ordered TaSe0.25S2.75 (#6) by HSE06+D3(BJ) => calculated band gap 0.44 eV